First-principles data

## orthorhombic PtPdSiGe (Pmc2$_1$, orthorhombic)
LDA (VWN) results
computed band gap: 0.0 eV

## tetragonal GaCo$_3$Fe$_2$ (P4/mmm, tetragonal), (110) facet, film 8.0 angstroms in thickness
GGA-PBEsol results
magnetic moment: 1.6 μB/atom

## HfSeTe (P3m1), neutral O interstitial, 27-atom cell, from the pure elements
GGA-PBE results
remark: doubtful: it includes the strain energy of another functional's geometry
formation energy: -1.5 eV

## theta-Al2O3 (C2/m), (001) surface, 10.9 Å film
AM05 results
computed band gap: 2.7 eV
lab value: bulk Al2O3 (θ, C2/m): band gap = 7.4 eV

## tetragonal NbTaC$_2$ (P4/mmm, tetragonal), point defect Hf$_\text{Nb}$, sublattice concentration 1/8
GGA-PBEsol results
remark: doubtful
substitution energy: -0.8 eV

## cubic Ru$_2$NbTi (Fm-3m, cubic)
PET-MAD-S 1.6 (machine-learned potential) results
volume: 15 Å³/atom

## Cr12CdHgGe2 (Fm-3)
LAK results
volume: 13 Å³/atom

## trigonal SnTiS$_2$Se$_2$ (P3m1, trigonal)
r²SCAN+D3(BJ) results
lattice constant a: 3.623 Å
lattice constant c: 12.04 Å

## orthorhombic MoTiSi$_2$ (Pmn2$_1$, orthorhombic), (100) facet, film 7.9 angstroms in thickness
r²SCAN results
computed band gap: 0.0 eV

## orthorhombic LiBC$_5$ (Amm2, orthorhombic), (010) facet, film 15.3 angstroms in thickness
RPBE results
ionization potential: 5.1 eV

## rhombohedral ScAgS$_2$ (R3m, rhombohedral), (11-20) facet, film 5.6 angstroms in thickness
GGA-PBE results
electron affinity: 4.1 eV

## Pt$_2$GeSi, (100) film, t$_{film}$ ≈ 8 Å, surface ∥ parent {110}_tet
GGA-PBE results
work function: 4.9 eV

## InGaAs2 (P3m1), (11-20) surface, 8.4 Å film
HSE03 results
ionization potential: 5.4 eV

## TaAl (P-6m2), (11-20) surface, 5.9 Å film
r²SCAN results
density of states within about 0.2 eV of the Fermi level: 0.639 states/eV per atom

## orthorhombic PdTiSi$_2$ (Pmn2$_1$, orthorhombic), neutral point defect V$_\text{Ti}$, vs. pure elements, 32 atoms/cell
GGA-PBE results
remark: doubtful: it includes the strain energy of another functional's geometry
formation energy: 1.5 eV

## rhombohedral AlInO$_3$ (R3, rhombohedral)
SevenNet-0 (machine-learned potential) results
bulk modulus: 145 GPa

## cubic AuAlNb$_6$ (Pm-3, cubic)
GGA-PBEsol results
volume: 17 Å³/atom

## tetragonal ZrHfCN (P4/mmm, tetragonal), neutral point defect B$_\text{i}$, 32-site supercell
GGA-PBEsol results
density of states within about 0.4 eV of the Fermi level: 0.248 states/eV per atom

## rhombohedral GaLaO$_3$ (R-3c, rhombohedral), (11-20) facet, film 5.5 angstroms in thickness
GGA-PBEsol results
surface energy: 1.0 J/m2

## BeZnSe2 (P3m1), neutral Be vacancy, 36-atom cell
DFT-LDA results
computed widest gap near the Fermi level: 2.324 eV
computed gap between filled and empty levels: 0.000 eV

## HfTa2C3 (P-3m1)
GGA-PBEsol results
lattice constant a: 3.179 Å
lattice constant c: 7.788 Å
density: 14.04 g/cm³
mean distance to the nearest neighbour: 2.239 Å
shortest distance between two atoms: 2.229 Å

## zinc-blende HgSe (F-43m, cubic), (110) facet, film 15.5 angstroms in thickness
HSE results
ionization potential: 5.8 eV
lab value: HgSe (F-43m): ionisation energy = 5.8 eV (photoelectric threshold)

## GaInO3 (R3c), (11-20) surface, 10.5 Å film
GGA-PBEsol results
electron affinity: 5.6 eV

## monoclinic Pt$_3$TiSi$_4$ (Pm, monoclinic), point defect Zn$_\text{Si}$ (site 2 of 4), sublattice concentration 1/16
WC results
remark: doubtful: it includes the strain energy of another functional's geometry
substitution energy: 0.5 eV